crystal; symmetry; functional; states at the Fermi level [per eV per atom]
Ca2LaGa6; #191; DFT (r2SCAN); 0.35
RuV3S6; #182; DFT (r2SCAN); 0.23